Task: estimate the r2SCAN meta-GGA result for Pb4Rb7O12 (P-1, #2).
Answer: E_form -1.2 eV/atom

Q: What does r2SCAN meta-GGA give for MoSr5O8 (Pnnm, #58)?
A: The E_form is -2.8 eV/atom.

Task: estimate the r2SCAN meta-GGA result for Ta4Rh3 (P6/mmm).
Answer: E_form -0.4 eV/atom

Task: estimate the r2SCAN+U result for wakefieldite (yttrium vanadate).
Answer: E_form -3.2 eV/atom

Task: estimate the r2SCAN+U+rVV10 result for V2F9 (Cc, #9).
Answer: E_form -2.8 eV/atom

Task: estimate the r2SCANh result for TlCuZn14S16 (I-42m).
Answer: E_form -0.9 eV/atom

Task: estimate the HSE06 hybrid DFT result for CdIn2SiP4 (I-4).
Answer: E_form -0.3 eV/atom

Task: estimate the r2SCAN meta-GGA result for Zr7C3Se6 (C2/m, #12).
Answer: E_form -1.4 eV/atom

Q: What does r2SCAN+U give for VTa7Ni4O24 (P1, #1)?
A: The E_form is -2.7 eV/atom.

Task: estimate the r2SCAN meta-GGA result for Zr3Al6Ge (Cmmm).
Answer: E_form -0.4 eV/atom

Task: estimate the r2SCAN+U result for VCuO2 (C2/m, #12).
Answer: E_form -1.8 eV/atom

Q: What does HSE06 hybrid DFT give for Sn3Ta2O8 (C2/c)?
A: The E_form is -2.2 eV/atom.

Q: What does r2SCAN meta-GGA give for CoFeAs4 (P2/m, #10)?
A: The E_form is -0.2 eV/atom.

Q: What does r2SCAN+rVV10 give for Al2MgSb2Te (Imm2, #44)?
A: The E_form is -0.4 eV/atom.

Task: estimate the r2SCAN meta-GGA result for AlPtPa (F-43m, #216).
Answer: E_form -0.8 eV/atom

Task: estimate the r2SCAN meta-GGA result for Sr2Ga2O5 (Ima2).
Answer: E_form -2.6 eV/atom

Task: estimate the HSE06 hybrid DFT result for Sn11RhBiGe3O32 (Fmm2, #42).
Answer: E_form -1.5 eV/atom

Task: estimate the r2SCAN meta-GGA result for FeSi-type SnRh.
Answer: E_form -0.5 eV/atom

Task: estimate the r2SCANh result for Tl2Cd27Be6S35 (P1).
Answer: E_form -0.8 eV/atom

Q: What does r2SCAN meta-GGA give for Os10Ta3Hf2Sc5 (Immm, #71)?
A: The E_form is -0.6 eV/atom.

Q: What does r2SCAN+rVV10 give for CsSc2O2N (P-3m1)?
A: The E_form is -2.7 eV/atom.

Q: What does r2SCAN meta-GGA give for NbHfSi2N5 (R3m, #160)?
A: The E_form is -1.3 eV/atom.

Q: What does HSE06 hybrid DFT give for Si4O7 (P32)?
A: The E_form is -2.7 eV/atom.

Q: What does r2SCAN meta-GGA give for BaSc4Te6 (P2/m)?
A: The E_form is -1.5 eV/atom.

Q: What does r2SCAN meta-GGA give for Au2TbCa2As2 (R-3m, #166)?
A: The E_form is -1.1 eV/atom.

Task: estimate the r2SCAN+rVV10 result for Ca3MoO6 (R-3).
Answer: E_form -3.0 eV/atom

Q: What does r2SCAN+rVV10 give for Mg2Ca4Sb2S3 (P-3m1, #164)?
A: The E_form is -1.7 eV/atom.

Q: What does r2SCAN meta-GGA give for Nb3ScPb4O13 (R3m, #160)?
A: The E_form is -2.5 eV/atom.

Task: estimate the r2SCAN meta-GGA result for Bi2Si4O11 (P4_2/m, #84).
Answer: E_form -2.5 eV/atom

Q: What does r2SCAN+rVV10 give for Ge2SeS (P2_1/m, #11)?
A: The E_form is -0.2 eV/atom.

Task: estimate the HSE06 hybrid DFT result for Bi16Ge2Si10O49 (P1, #1).
Answer: E_form -1.9 eV/atom

Q: What does r2SCAN meta-GGA give for Mg3AgTe4 (P-43m, #215)?
A: The E_form is -0.7 eV/atom.